crystal & case & method & remark & quadrupole coupling C_Q of ¹¹⁵In [MHz] \\
\hline
low-density amorphous InGaZnO$_{4}$ (4.75 g/cm³) & In atom (bonded to 5 O at 2.03 to 2.40 Å), quenched sample no. 1, free of defects & r2SCAN with semicore states & such values missed their lab check, which had only other elements; a learned potential made the glass & 343 \\